harmonic transition-state theory on rev-vdW-DF2 run on CH(a) + O(a) → OH(a) + C(a) step at the iridium (211) surface (remark: this method missed its lab check on barriers) finished: log10 of the forward reaction rate per site in s⁻¹ at unit coverages and 200 °C = -0.4, log10 of the forward reaction rate per site in s⁻¹ at unit coverages and 300 °C = 1.9, log10 of the forward reaction rate per site in s⁻¹ at unit coverages and 400 °C = 3.6, base-10 logarithm of the per-site reverse rate constant in s⁻¹ at 300 °C and unit coverages = 4.9
harmonic transition-state theory on rev-vdW-DF2 run on elementary step Al(CH₃)₃* + * → Al(CH₃)₂* + CH₃* on Al-terminated RuAl(100) (remark: this method missed its lab check on barriers) finished: decadic logarithm of the forward rate coefficient in s⁻¹ at 200 °C = 3.7, decadic logarithm of the forward rate coefficient in s⁻¹ at 300 °C = 5.4, decadic logarithm of the forward rate coefficient in s⁻¹ at 400 °C = 6.6, base-10 logarithm of the per-site reverse rate constant in s⁻¹ at 300 °C and unit coverages = 7.6, log10 of the reactive uptake coefficient per gas-surface collision at T = 300 °C = -1.0
harmonic transition-state theory on RPBE//rev-vdW-DF2 run on C5H6(a) → C5H5(a) + H(a) on IrAl(110) (Al/Ir-terminated) finished: decadic logarithm of the forward rate coefficient in s⁻¹ at 200 °C = 2.8, decadic logarithm of the forward rate coefficient in s⁻¹ at 300 °C = 4.6, decadic logarithm of the forward rate coefficient in s⁻¹ at 400 °C = 5.9, base-10 logarithm of the per-site reverse rate constant in s⁻¹ at 300 °C and unit coverages = 3.8, log10 of the reactive uptake coefficient per gas-surface collision at T = 300 °C = -7.2
harmonic transition-state theory on r2SCAN+rVV10//rev-vdW-DF2 run on reaction Mo(N(CH3)2)* + H* → Mo* + HN(CH3)2* on Mo(111) (remark: the same calculation in rev-vdW-DF2 missed its lab check on barriers; a lower minimum lies just before the saddle) finished: log10 of the forward reaction rate per site in s⁻¹ at unit coverages and 200 °C = -5.0, log10 of the forward reaction rate per site in s⁻¹ at unit coverages and 300 °C = -1.7, log10 of the forward reaction rate per site in s⁻¹ at unit coverages and 400 °C = 0.7
harmonic transition-state theory on rev-vdW-DF2 run on reaction Al(CH3CH(CH2)CH3)2* → Al(CH3CH(CH2)CH3)* + CH3CH(CH2)CH3* on Al-terminated Al3Ti(110) (remark: this method missed its lab check on barriers; no saddle was found on the path) finished: decadic logarithm of the forward rate coefficient in s⁻¹ at 200 °C = 12.7, decadic logarithm of the forward rate coefficient in s⁻¹ at 300 °C = 12.7, decadic logarithm of the forward rate coefficient in s⁻¹ at 400 °C = 12.8, base-10 logarithm of the per-site reverse rate constant in s⁻¹ at 300 °C and unit coverages = 12.4
harmonic transition-state theory on r2SCAN+rVV10//rev-vdW-DF2 run on reaction W((CH3)3CN)2(N(CH3)2)2* → W((CH3)3CN)2(N(CH3)2)* + N(CH3)2* on Si-terminated tetragonal WSi2(112) (remark: the same calculation in rev-vdW-DF2 missed its lab check on barriers) finished: decadic logarithm of the forward rate coefficient in s⁻¹ at 200 °C = 5.8, decadic logarithm of the forward rate coefficient in s⁻¹ at 300 °C = 7.2, decadic logarithm of the forward rate coefficient in s⁻¹ at 400 °C = 8.1, base-10 logarithm of the per-site reverse rate constant in s⁻¹ at 300 °C and unit coverages = -8.4, log10 of the reactive uptake coefficient per gas-surface collision at T = 300 °C = 0.0
harmonic transition-state theory on rev-vdW-DF2 run on SiCl₂F₂_ads → SiCl₂F_ads + F_ads on silicon-terminated Mo₃Si(110) (remark: this method missed its lab check on barriers; DFT didn't follow the whole path) finished: decadic logarithm of the forward rate coefficient in s⁻¹ at 200 °C = 8.6, decadic logarithm of the forward rate coefficient in s⁻¹ at 300 °C = 9.2, decadic logarithm of the forward rate coefficient in s⁻¹ at 400 °C = 9.6, base-10 logarithm of the per-site reverse rate constant in s⁻¹ at 300 °C and unit coverages = 2.4, log10 of the reactive uptake coefficient per gas-surface collision at T = 300 °C = -4.2
harmonic transition-state theory on rev-vdW-DF2 run on dissociation of adsorbed CH₃N(CH)CH₃ into adsorbed CH₃N(C)CH₃ and H on Ru(0001) (remark: this method missed its lab check on barriers) finished: decadic logarithm of the forward rate coefficient in s⁻¹ at 200 °C = 13.0, decadic logarithm of the forward rate coefficient in s⁻¹ at 300 °C = 13.1, decadic logarithm of the forward rate coefficient in s⁻¹ at 400 °C = 13.1, base-10 logarithm of the per-site reverse rate constant in s⁻¹ at 300 °C and unit coverages = 5.9
harmonic transition-state theory on r2SCAN+rVV10//rev-vdW-DF2 run on B–N bond cleavage in adsorbed BN, leaving B* and N*, on TaSi₂(101̄2) with Si termination (remark: the same calculation in rev-vdW-DF2 missed its lab check on barriers) finished: decadic logarithm of the forward rate coefficient in s⁻¹ at 200 °C = 3.5, decadic logarithm of the forward rate coefficient in s⁻¹ at 300 °C = 5.1, decadic logarithm of the forward rate coefficient in s⁻¹ at 400 °C = 6.3
harmonic transition-state theory on r2SCAN+rVV10//rev-vdW-DF2 run on the reaction Ni(tmeda)Cl2* → Ni(CH3N(CH2)CH2CH2N(CH3)CH3)Cl2* + H* on Al/Ni-terminated NiAl(110) precovered with 12.2 Al per nm², 1.64 nm² cell, tmeda: tetramethylethylenediamine (remark: the same calculation in rev-vdW-DF2 missed its lab check on clean surfaces' barriers; an adsorbed state may be short-lived; it may split as it lands; only an estimate, as no saddle converged; may be too fast, as any rise to the separated fragments isn't counted; may be bound too weakly, as this method favours another spin) finished: decadic logarithm of the forward rate coefficient in s⁻¹ at 200 °C = 4.2, decadic logarithm of the forward rate coefficient in s⁻¹ at 300 °C = 5.5, decadic logarithm of the forward rate coefficient in s⁻¹ at 400 °C = 6.4
harmonic transition-state theory on r2SCAN+rVV10//rev-vdW-DF2 run on decomposition of adsorbed CH₂NH₂ to adsorbed CH₂ and adsorbed NH₂ on Al/Sc-terminated Al₃Sc(111) (remark: the same calculation in rev-vdW-DF2 missed its lab check on barriers) finished: decadic logarithm of the forward rate coefficient in s⁻¹ at 200 °C = 1.1, decadic logarithm of the forward rate coefficient in s⁻¹ at 300 °C = 3.2, decadic logarithm of the forward rate coefficient in s⁻¹ at 400 °C = 4.7, base-10 logarithm of the per-site reverse rate constant in s⁻¹ at 300 °C and unit coverages = -7.9
harmonic transition-state theory on r2SCAN+rVV10//rev-vdW-DF2 run on N₂H₄* → 2 NH₂* on CH₂CHCH₂-precovered Rh(111) (3.0 CH₂CHCH₂/nm²), in-plane cell area 1.01 nm² (remark: the same calculation in rev-vdW-DF2 missed its lab check on clean surfaces' barriers; the slab's lower magnetic state isn't used) finished: decadic logarithm of the forward rate coefficient in s⁻¹ at 200 °C = 8.8, decadic logarithm of the forward rate coefficient in s⁻¹ at 300 °C = 9.4, decadic logarithm of the forward rate coefficient in s⁻¹ at 400 °C = 9.9, base-10 logarithm of the per-site reverse rate constant in s⁻¹ at 300 °C and unit coverages = -4.4
harmonic transition-state theory on RPBE//rev-vdW-DF2 run on loss of one H atom from adsorbed CHNH to the Al/Rh-terminated RhAl(110) surface, leaving CNH* and H* finished: decadic logarithm of the forward rate coefficient in s⁻¹ at 200 °C = 2.8, decadic logarithm of the forward rate coefficient in s⁻¹ at 300 °C = 4.7, decadic logarithm of the forward rate coefficient in s⁻¹ at 400 °C = 6.1, base-10 logarithm of the per-site reverse rate constant in s⁻¹ at 300 °C and unit coverages = -0.3
harmonic transition-state theory on rev-vdW-DF2 run on dissociation of adsorbed CHCO into adsorbed CHC and O on Ni(111) (remark: this method missed its lab check on barriers) finished: decadic logarithm of the forward rate coefficient in s⁻¹ at 200 °C = -5.4, decadic logarithm of the forward rate coefficient in s⁻¹ at 300 °C = -2.2, decadic logarithm of the forward rate coefficient in s⁻¹ at 400 °C = 0.0, base-10 logarithm of the per-site reverse rate constant in s⁻¹ at 300 °C and unit coverages = -2.6
harmonic transition-state theory on optB88-vdW//rev-vdW-DF2 run on the reaction CH3NH* → CH3N* + H* on Si-terminated NiSi2(111) (remark: the same calculation in rev-vdW-DF2 missed its lab check on barriers) finished: decadic logarithm of the forward rate coefficient in s⁻¹ at 200 °C = -3.8, decadic logarithm of the forward rate coefficient in s⁻¹ at 300 °C = -1.1, decadic logarithm of the forward rate coefficient in s⁻¹ at 400 °C = 0.9, base-10 logarithm of the per-site reverse rate constant in s⁻¹ at 300 °C and unit coverages = 6.7
harmonic transition-state theory on r2SCAN+rVV10//rev-vdW-DF2 run on the reaction Al(N(CH3)2)Cl* → AlCl* + N(CH3)2* on Al-terminated θ-CuAl2(001) (remark: the same calculation in rev-vdW-DF2 missed its lab check on barriers; the surface itself rearranges) finished: decadic logarithm of the forward rate coefficient in s⁻¹ at 200 °C = 0.7, decadic logarithm of the forward rate coefficient in s⁻¹ at 300 °C = 3.0, decadic logarithm of the forward rate coefficient in s⁻¹ at 400 °C = 4.6
harmonic transition-state theory on RPBE//rev-vdW-DF2 run on loss of one H atom from adsorbed SiH₃N(CH₃)₂ to the Ni/Si-terminated NiSi(111) surface, leaving SiH₂N(CH₃)₂* and H* (remark: the saddle has no imaginary mode on a rigid slab; it probably has a faster way to split; the saddle is mainly another motion than the bond's breaking) finished: decadic logarithm of the forward rate coefficient in s⁻¹ at 200 °C = 11.1, decadic logarithm of the forward rate coefficient in s⁻¹ at 300 °C = 11.3, decadic logarithm of the forward rate coefficient in s⁻¹ at 400 °C = 11.4, base-10 logarithm of the per-site reverse rate constant in s⁻¹ at 300 °C and unit coverages = 1.4, log10 of the reactive uptake coefficient per gas-surface collision at T = 300 °C = -6.8
harmonic transition-state theory on r2SCAN+rVV10//rev-vdW-DF2 run on CH₂CCHCH_ad → CH₂CCHC_ad + H_ad on PtSi (011) (Si-terminated, axes b < a < c) (remark: the same calculation in rev-vdW-DF2 missed its lab check on barriers) finished: decadic logarithm of the forward rate coefficient in s⁻¹ at 200 °C = -11.3, decadic logarithm of the forward rate coefficient in s⁻¹ at 300 °C = -7.0, decadic logarithm of the forward rate coefficient in s⁻¹ at 400 °C = -4.0, base-10 logarithm of the per-site reverse rate constant in s⁻¹ at 300 °C and unit coverages = 1.8
harmonic transition-state theory on r2SCAN+rVV10//rev-vdW-DF2 run on reaction CH* → C* + H* on Si-terminated Mo₅Si₃(110) (remark: the same calculation in rev-vdW-DF2 missed its lab check on barriers) finished: decadic logarithm of the forward rate coefficient in s⁻¹ at 200 °C = -2.8, decadic logarithm of the forward rate coefficient in s⁻¹ at 300 °C = 0.0, decadic logarithm of the forward rate coefficient in s⁻¹ at 400 °C = 1.9, base-10 logarithm of the per-site reverse rate constant in s⁻¹ at 300 °C and unit coverages = 5.1
harmonic transition-state theory on optB88-vdW//rev-vdW-DF2 run on reaction Ir(acac)3* → Ir(CH3C(O)CHC(CH2)O)(acac)2* + H* on Si-terminated IrSi(011) (axes b < a < c), acac: acetylacetonate (remark: the same calculation in rev-vdW-DF2 missed its lab check on barriers; the barrier may be too low, as DFT didn't follow the whole path) finished: decadic logarithm of the forward rate coefficient in s⁻¹ at 200 °C = -0.5, decadic logarithm of the forward rate coefficient in s⁻¹ at 300 °C = 1.6, decadic logarithm of the forward rate coefficient in s⁻¹ at 400 °C = 3.1, base-10 logarithm of the per-site reverse rate constant in s⁻¹ at 300 °C and unit coverages = -9.1, log10 of the reactive uptake coefficient per gas-surface collision at T = 300 °C = -1.4
harmonic transition-state theory on RPBE//rev-vdW-DF2 run on CH₃CHCH₂(ads) → CH₃CHCH(ads) + H(ads) on Al-terminated γ-TiAl(110) finished: decadic logarithm of the forward rate coefficient in s⁻¹ at 200 °C = 2.9, decadic logarithm of the forward rate coefficient in s⁻¹ at 300 °C = 4.3, decadic logarithm of the forward rate coefficient in s⁻¹ at 400 °C = 5.3, base-10 logarithm of the per-site reverse rate constant in s⁻¹ at 300 °C and unit coverages = 4.3, log10 of the reactive uptake coefficient per gas-surface collision at T = 300 °C = -12.5
harmonic transition-state theory on r2SCAN+rVV10//rev-vdW-DF2 run on reaction SiH4* + I* → SiH3* + HI* on Si-terminated ZrSi2(021) (axes c < a < b) (remark: the same calculation in rev-vdW-DF2 missed its lab check on barriers) finished: log10 of the forward reaction rate per site in s⁻¹ at unit coverages and 200 °C = -4.9, log10 of the forward reaction rate per site in s⁻¹ at unit coverages and 300 °C = -2.0, log10 of the forward reaction rate per site in s⁻¹ at unit coverages and 400 °C = 0.0, base-10 logarithm of the per-site reverse rate constant in s⁻¹ at 300 °C and unit coverages = 3.8
harmonic transition-state theory on rev-vdW-DF2 run on PO* → O* + P* on Ru/Si-terminated CsCl-type RuSi(110) (remark: this method missed its lab check on barriers) finished: decadic logarithm of the forward rate coefficient in s⁻¹ at 200 °C = 3.8, decadic logarithm of the forward rate coefficient in s⁻¹ at 300 °C = 5.5, decadic logarithm of the forward rate coefficient in s⁻¹ at 400 °C = 6.6, base-10 logarithm of the per-site reverse rate constant in s⁻¹ at 300 °C and unit coverages = 5.1
harmonic transition-state theory on r2SCAN+rVV10//rev-vdW-DF2 run on the reaction C2H5* → CH3CH* + H* on Si-terminated C54-TiSi2(111) (remark: the same calculation in rev-vdW-DF2 missed its lab check on barriers) finished: decadic logarithm of the forward rate coefficient in s⁻¹ at 200 °C = 4.3, decadic logarithm of the forward rate coefficient in s⁻¹ at 300 °C = 5.8, decadic logarithm of the forward rate coefficient in s⁻¹ at 400 °C = 6.8, base-10 logarithm of the per-site reverse rate constant in s⁻¹ at 300 °C and unit coverages = 9.1